Calculations on the point defect Lu_{Ba} in BaCaNi2Si2 (space group P4mm, no. 99) (1/4 substitution) with MACE-MPA-0 (machine-learned potential) yield a substitution energy of -0.25 eV.

Calculations on the point defect Si_{Al} (next to 6 Al and 4 Ni) in CaNi5Al7 (space group C2, no. 5) (1/14 substitution) with MACE-MPA-0 (machine-learned potential) yield a substitution energy of -0.10 eV.